Calculated properties

We ran HSE06 on near-interface Ga vacancy in a pseudomorphic Al₀.₅Ga₀.₅N/GaN(0001) heterostructure (3.6 Å into the GaN from interface 1, the Ga face, (0001), of GaN against Al0.5Ga0.5N, at a site bonded to 4 N) (remark: one site in one model; a metastable level; the defect moves or rebonds away from this site; a broken-symmetry spin state; this method missed its lab check) and found that its (+2/+1) charge transition level above the VBM of GaN is 0.94 eV, its trap level (+2/+1) below EC of GaN is 2.27 eV, its (+2/+1) charge transition level above the VBM of Al₀.₅Ga₀.₅N is 1.37 eV and its trap level (+2/+1) below EC of Al₀.₅Ga₀.₅N is 2.78 eV.
We ran TASK on the H-decorated V_O near the interface between SiO₂ and the polar GaN surfaces (5.8 Å into the amorphous SiO2 from interface 1, the Ga face, (0001), of GaN against SiO2) (remark: one site in one model; one charge is only metastable; the same calculation in HSE06 missed its lab check) and found that its (+1/0) charge transition level above the VBM of GaN is 3.22 eV.
When Ca on Ga's site with added H near the interface of Al2O3 on GaN(0001) (3.3 Å into the GaN from interface 1, the Ga face, (0001), of GaN against Al2O3) is calculated with HSE06 (remark: one site in one model; a metastable level; involves a charge at which the stack's own anions bond to each other; this method missed its lab check), the (+2/+1) charge transition level above the VBM of GaN is 0.54 eV.
When an Al-vacancy defect near the interface of pseudomorphically strained Al₀.₂₅Ga₀.₇₅N on GaN(0001) (3.5 Å into the Al0.25Ga0.75N from interface 2, the N face, (000-1), of GaN against Al0.25Ga0.75N, at a site bonded to 4 N) is calculated with HISS (remark: one site in one model; a metastable level in HSE06; a broken-symmetry spin state; the same calculation in HSE06 missed its lab check), the (+1/0) charge transition level above the VBM of GaN is 1.39 eV.
We ran HSE06 on V_O near the HfO₂/GaN(0001) interface (1.9 Å into the amorphous HfO2 from interface 2, the N face, (000-1), of GaN against HfO2, at a site bonded to 2 Hf) (remark: one site in one model; one charge is only metastable; the glass itself may hold the carrier; a nearby site is lower; a lower state of another sort isn't counted; includes a wider rearrangement of the stack; not converged with the cell's size; a lower structure may be missing; this method missed its lab check) and found that its (+2/+1) charge transition level above the VBM of GaN is 3.85 eV, its trap level (+2/+1) below EC of GaN is -0.64 eV, its (+2/+1) charge transition level above the VBM of amorphous HfO₂ is 4.63 eV and its (+2/+1) charge transition level below the CBM of amorphous HfO₂ is 0.92 eV.
When a Si dangling bond (backed by three N) with the Si replaced by As, near the interface of Si₃N₄ on the polar faces of GaN (1.0 Å into the amorphous Si3N4 from interface 2, the N face, (000-1), of GaN against Si3N4) is calculated with HISS (remark: one site in one model; includes a wider rearrangement of the stack; the same calculation in HSE06 missed its lab check), the (0/-2) charge transition level above the VBM of GaN is 3.75 eV.